We ran PBE0-D3(BJ) on r2SCAN+rVV10 geometries on the reaction Si-O + HF → Si-F + H-O of one molecule with one Si-O bond in non-crystalline SiOₓ of composition x = 1.75 (Si₄₀O₇₀ cell) (at one 1.65 Å bond picked for a low transition state, with the attacked Si bonded to 3 O and 1 Si, and the leaving O to 2 Si at an angle of 135° to the bond) (remark: not checked against measurements; the glass is a bond-switching model) and found that its energy of the molecule beside the bond before it reacts (relative to the free gas and the empty glass) is -0.38 eV. When Al impurity in Ta₄N₃ in I4/mmm, No. 139 (an ordered alloy, rich limits set by the pure elements or spontaneous vacancies, ignoring other compounds) is calculated with r²SCAN (remark: not checked against measurements), the equilibrium activation energy of diffusion as an interstitial, from its most stable site (Ta-rich) is 8.45 eV and the equilibrium activation energy of diffusion as an interstitial, from its most stable site (N-rich) is 8.73 eV. We ran CCSD(T)//ωB97X-D3(BJ) on gaseous PH2Et (name: ethylphosphine) (remark: not checked against measurements) and found that its adiabatic ionization energy is 8.84 eV. When an O atom (bonded to H and C; accepting an H bond from O, donating an H bond to O) of intact adsorbed HCOOH on a-InGaZnO₄ with OH coverage of 6.9 nm⁻² (coverage 0.86 per nm²) is calculated with PBEsol ΔSCF on r2SCAN+rVV10 geometries (remark: its lab check passed, but had no case like this; one small patch, and a learned potential made the glass; the surface is metastable, as it has a lower form), the core-level O 1s binding energy (from the vacuum level of the adsorbate-free surface, calibrated to one measured line) is 538.15 eV and the core-level O 1s binding-energy shift (relative to the substrate's own line) is 3.50 eV. We ran r2SCAN ΔSCF on r2SCAN+rVV10 geometries on a surface Zr atom (bonded to 6 O, and to Cl of the adsorbate; 1.4 Å below the adsorbate-free surface's top heavy atom) beside intact adsorbed SiMe3Cl on bare monoclinic ZrO2(-111) (coverage 0.75 per nm²) (remark: its lab check passed, but had no case like this; its calibration, in a metal, may not carry over; at best metastable, as a reacted form is lower; less sure for a transition metal in a compound) and found that its core-level Zr 3d5/2 binding energy (from the vacuum level of the adsorbate-free surface, calibrated to one measured line) is 186.84 eV. We ran r2SCAN+rVV10 on rev-vdW-DF2 geometries on an ordered monolayer of the sulfonic acid C6H6O3S (R-SO3H → RSO3* + H*, R = phenyl, H* on a surface anion) on bare monoclinic WO3(001) (1.84 molecules per nm², 1 per cell) (remark: this kind of calculation missed its lab check; such changes were mostly too negative; protons moved, so the layer isn't quite the equation's product) and found that its change in work function on coating (the step in the vacuum level, with no band bending) is -1.45 eV. We ran transition-state theory with Eckart tunneling on ωB97M-V//ωB97X-D3(BJ) on the gas-phase reaction SiCl(CH3)3 + cyclo[NHSiH2NHSiH2] → Si(CH3)3(cyclo[NSiH2NHSiH2]) + HCl (second reactant: a molecular model of a silazane ring of two Si; surface modeled: silicon nitride) (remark: not checked against measurements; a structure keeps a stray imaginary mode) and found that its log10 of the reaction probability per collision (100 °C, high-pressure limit) is -21.2, its log10 of the reaction probability per collision (200 °C, high-pressure limit) is -18.1, its log10 of the reaction probability per collision (300 °C, high-pressure limit) is -16.0 and its log10 of the reaction probability per collision (400 °C, high-pressure limit) is -14.5. When an O atom (bonded to 3 In; to 4 In without the defect; 2.96 Å from the defect) at an O vacancy (charge 0; the missing O was bonded to 1 In and 3 Zn; nearest metals In at 1.2 Å, Zn at 2.0 Å, Zn at 2.4 Å, Zn at 2.8 Å and Zn at 3.3 Å) in amorphous In-Ga-Zn-O (In:Ga:Zn = 3:1:1) is calculated with LAK on r2SCAN geometries (remark: such values missed their lab check; a learned potential made the glass), the quadrupole coupling C_Q of ¹⁷O is -2.88 MHz. We ran r2SCAN+rVV10 on rutile-type TiO₂ with 2 substitutional Y on the Ti sublattice and 1 vacancy on the O sublattice per 8-formula-unit cell (lowest arrangement found, stress-free, space group Imm2, the ideal rutile cell's axes a ≤ b) (remark: this method missed its lab check; undoped rutile TiO2 comes out much too soft) and found that its soft-mode frequency along a is 251 cm-1, its soft-mode frequency along b is 251 cm-1, its soft-mode frequency along c is 123 cm-1, its soft-mode share of the ionic permittivity along a is 0.29, its soft-mode share of the ionic permittivity along b is 0.29 and its soft-mode share of the ionic permittivity along c is 0.27. We ran ωB97M-V//ωB97X-D3(BJ) on bond cleavage in isolated Mo(C₂H₄)(CO)₄⁻ giving Mo(C₂H₄)(CO)₃⁻ + CO (remark: not checked against measurements) and found that its dissociation energy at 0 K is 1.51 eV. When the aqueous equilibrium [CoCl3(H2O)3]⁻ + Cl⁻ ⇌ [CoCl4]²⁻ + 3 H2O is calculated with r2SCAN-D4/SMD//B3LYP-D4 with no outer waters (remark: the same calculation in ωB97M-V/SMD missed its lab check; the method's mean absolute error on like measurements is 8.8 log units), the log10 of the binding constant at 25 °C is 10.6. We ran PBEsol (partly with r2SCAN force constants) + T-matrix and Boltzmann transport on chromium on the boron site in zinc-blende boron monophosphide (neutral, 3 unpaired electrons) (remark: the same calculation in r2SCAN missed its lab check; leaves out scattering by the defect's spin or reorientation; rough, as its electronic state depends on the k-points; sensitive to a small gap between the defect's levels) and found that its threshold defect concentration (lowering the lattice thermal conductivity at 300 K by 10%) is 7.6e+17 cm⁻³ and its threshold defect concentration (lowering the lattice thermal conductivity at 300 K by 50%) is 1.2e+19 cm⁻³.